clean amorphous InGaZnO4, Zn atom (in C2H5Zn; bonded to C, and to 2 O of the surface) of reacted ZnEt2 (split into C2H5Zn (on O) and C2H5 (on In)), coverage = 0.86/nm2; r2SCAN ΔSCF on r2SCAN+rVV10 geometries (remark: its lab check passed, but had no case like this; one small patch, and a learned potential made the glass; its calibration, in a metal, may not carry over; other products may be lower); Zn 2p3/2 binding energy (referenced to the vacuum level of the adsorbate-free surface, calibrated to one measured line): 1027.22 eV